Calculations on paramontroseite O2V (Pnma) with BEEF-vdW yield a magnetic moment of 0.33 μB per atom.
Calculations on TiAl3 (P63/mmc) with HSE06 (remark: doubtful: it includes the strain energy of another functional's geometry) yield an energy relative to the I4/mmm structure of 87.80 meV/atom.